Simulation summary

When Sc$_3$As$_2$S (space group C2/m) is calculated with r²SCAN, the bulk elastic modulus is 95 GPa.
When Sn substituting for Al (site 2 of 2) in KAlS2 (space group C2) (1 in 8) is calculated with HSE06, the calculated largest energy gap near the Fermi level is 1.739 eV, the calculated gap between the highest occupied and lowest unoccupied levels is 1.189 eV, the total spin moment m$_s$ of the cell is 1 Bohr magnetons and the highest spin moment of any atom is 0.182 Bohr magnetons.